tetragonal Sr3Ti2O7(001) covered by cubic MgAl2O4(100); r2SCAN+rVV10 with HSE06 band edges; ΔE_v (MgAl2O4 relative to Sr3Ti2O7): -1.66 eV; ΔE_c (MgAl2O4 relative to Sr3Ti2O7): 2.16 eV
orthorhombic ScAlN2(010) [wurtzite (10-10)] covered by tetragonal MnF2(100); r2SCAN+rVV10 with HSE06 band edges; ΔE_v (MnF2 relative to ScAlN2): -0.73 eV; ΔE_c (MnF2 relative to ScAlN2): -0.12 eV
tetragonal AgAlSe2(103) covered by tetragonal CuGaTe2(103); r2SCAN+rVV10 (remark: not checked against measurements); ΔE_v (CuGaTe2 relative to AgAlSe2): 1.21 eV; ΔE_c (CuGaTe2 relative to AgAlSe2): 0.05 eV
tetragonal ZnGeAs2(100) covered by tetragonal AlGaAs2(001) [zincblende (100)], fit 3; HSE06 (remark: not checked against measurements); ΔE_v (AlGaAs2 relative to ZnGeAs2): -0.32 eV; ΔE_c (AlGaAs2 relative to ZnGeAs2): 0.40 eV
tetragonal CuGaS2(110) covered by tetragonal CuAlS2(110); HSE06; ΔE_v (CuAlS2 relative to CuGaS2): -0.24 eV
Pna21 MgSiN2(100) on Pbam PbZrO3(100); r2SCAN+rVV10 with HSE06 band edges; ΔE_v (MgSiN2 relative to PbZrO3): -0.41 eV; ΔE_c (MgSiN2 relative to PbZrO3): 1.64 eV
4H SiC(11-20) covered by hexagonal ZnO(10-10); r2SCAN+rVV10 with dielectric-dependent hybrid r2SCAN band edges (remark: this method missed its lab check); ΔE_v (ZnO relative to SiC): -2.27 eV; ΔE_c (ZnO relative to SiC): -2.40 eV
orthorhombic Rb2PtS2(001) covered by tetragonal SrMoO4(112); r2SCAN+rVV10 with HSE06 band edges; ΔE_v (SrMoO4 relative to Rb2PtS2): -4.38 eV; ΔE_c (SrMoO4 relative to Rb2PtS2): -1.61 eV
cubic CuBr(100) covered by tetragonal AlGaAs2(001) [zincblende (100)], fit 2; r2SCAN+rVV10 (remark: not checked against measurements); ΔE_v (AlGaAs2 relative to CuBr): -0.73 eV; ΔE_c (AlGaAs2 relative to CuBr): -0.23 eV
I-42d MgSiAs2(001) on I-42d MgGeAs2(001), fit 2; r2SCAN+rVV10 (remark: not checked against measurements); ΔE_v (MgSiAs2 relative to MgGeAs2): -0.18 eV; ΔE_c (MgSiAs2 relative to MgGeAs2): 0.04 eV
rhombohedral Bi2Te2Se(0001) covered by monoclinic HfS3(001); r2SCAN+rVV10 with HSE06 band edges; ΔE_v (HfS3 relative to Bi2Te2Se): -1.31 eV
orthorhombic GeS(100) covered by orthorhombic BiF3(100); r2SCAN+rVV10 with HSE06 band edges; ΔE_v (BiF3 relative to GeS): -2.92 eV
F-43m ZnTe(100) on F-43m AlSb(100), fit 2; r2SCAN+rVV10 with dielectric-dependent hybrid r2SCAN band edges; ΔE_v (ZnTe relative to AlSb): -0.08 eV
I-42d AgInS2(110) on I-42d ZnGeAs2(110); r2SCAN+rVV10 with HSE06 band edges (remark: not checked against measurements); ΔE_v (AgInS2 relative to ZnGeAs2): -0.99 eV; ΔE_c (AgInS2 relative to ZnGeAs2): -0.56 eV
I-42d CuInSe2(101) on I-42d CuAlSe2(101), fit 3; r2SCAN+rVV10 (remark: this method missed its lab check); ΔE_v (CuInSe2 relative to CuAlSe2): 0.08 eV; ΔE_c (CuInSe2 relative to CuAlSe2): -1.43 eV
tetragonal GdVO4(110) covered by hexagonal ZnO(10-10); r2SCAN+rVV10 with HSE06 band edges (remark: 4f levels left out); ΔE_v (ZnO relative to GdVO4): 0.85 eV; ΔE_c (ZnO relative to GdVO4): -1.09 eV
R-3m Ba2NF(10-14) on Fm-3m GeTe(110); r2SCAN+rVV10 with HSE06 band edges; ΔE_v (Ba2NF relative to GeTe): -1.17 eV; ΔE_c (Ba2NF relative to GeTe): 0.38 eV
tetragonal AlGaAs2(100) [zincblende (110)] covered by cubic CsPbBr3(100); r2SCAN+rVV10 with HSE06 band edges; ΔE_v (CsPbBr3 relative to AlGaAs2): -0.45 eV
I41/a HfGeO4(001) on P-3m1 Pr2O2Se(0001); r2SCAN+rVV10 with HSE06 band edges (remark: 4f levels left out); ΔE_v (HfGeO4 relative to Pr2O2Se): -3.34 eV; ΔE_c (HfGeO4 relative to Pr2O2Se): -0.10 eV
cubic SrZrO3(100) covered by hexagonal CdS(10-10); r2SCAN+rVV10 with HSE06 band edges; ΔE_v (CdS relative to SrZrO3): 0.77 eV; ΔE_c (CdS relative to SrZrO3): -1.89 eV
R-3m NaHF2(11-20) on Fm-3m BaO(100); r2SCAN+rVV10 with HSE06 band edges; ΔE_v (NaHF2 relative to BaO): -5.59 eV; ΔE_c (NaHF2 relative to BaO): 0.60 eV
tetragonal CuGaS2(110) covered by cubic SrO(100); r2SCAN+rVV10 with HSE06 band edges; ΔE_v (SrO relative to CuGaS2): -1.88 eV; ΔE_c (SrO relative to CuGaS2): 0.71 eV
tetragonal AgGaTe2(110) covered by TiO2(100) (P42/mnm); r2SCAN+rVV10 with HSE06 band edges; ΔE_v (TiO2 relative to AgGaTe2): -2.89 eV; ΔE_c (TiO2 relative to AgGaTe2): -0.58 eV
monoclinic Ag2ZnSiS4(010) covered by tetragonal Bi2O2Se(101); r2SCAN+rVV10 with HSE06 band edges; ΔE_v (Bi2O2Se relative to Ag2ZnSiS4): 0.31 eV